[HSE06] Hf2Au3Cu (space group P4mm), (110) surface, 4.9 Å film (remark: doubtful: it includes the strain energy of another functional's geometry): surface energy = 1.2 J/m²
[PBEsol] tetragonal ZrTi2Al5 (space group I4/mmm), Si dopant on an Al site (next to 8 Al and 4 Zr), 1/25 substitution: substitution energy = -0.1 eV
[r²SCAN] orthorhombic TiMoSi (space group Pnma), (001) face, slab thickness = 4.0 Å: work function = 4.6 eV
[PBEsol] KSnBr3 (space group Cmcm): theoretical widest gap near the Fermi level = 1.940 eV, theoretical gap between filled and empty levels = 1.940 eV
[r²SCAN] Co3NiCu3 (space group R3m), (11-20) surface, 4.9 Å film (remark: doubtful): spin polarisation near the Fermi level = -60.81 %
[r²SCAN] Ba4SrAu2O8 (space group I4/mmm), La substituting for Ba, 1 in 12 (remark: doubtful: the moment doesn't fit the electron count, so bands are partly filled on this k-mesh): net spin moment of the cell = 0.556 μB, largest spin moment on one atom = 0.123 μB
[PBEsol] RbLiPbCl6 (space group P312), (11-20) surface, 9.9 Å film: surface energy = 0.2 J/m²
[PBEsol] tetragonal MgCu2SiS4 (space group I-42m), (100) face, slab thickness = 5.4 Å: electron affinity = 4.2 eV
[HSE06] cubic PdAuIn2 (space group Fm-3m), (110) face, slab thickness = 7.0 Å: density of states within about 0.2 eV of the Fermi level = 0.251 states/eV per atom
[optB86b-vdW] monoclinic MnCoO4 (space group C2/m) (remark: doubtful: it includes the strain energy of another functional's geometry): formation energy = -1.4 eV per atom
[WC] hexagonal RuCoNi2 (space group P-6m2), (11-20) face, slab thickness = 5.1 Å (remark: doubtful: it includes the strain energy of another functional's geometry): surface energy = 3.1 J/m²
[r²SCAN] tetragonal Cu4Hf3Sn4 (space group I-42m), neutral Cu vacancy, supercell of 33 atoms: mean outward shift of the defect site's first shell of neighbours = -0.071 Å, largest shift of a host atom = 0.179 Å